Simulation summary

Task: estimate the r2SCAN+SOC result for NbRh5 in Cmmm, No. 65.
Answer: near-Fermi-level density of states (DOS, window half-width ≈ 0.2 eV) 0.761 states/eV per atom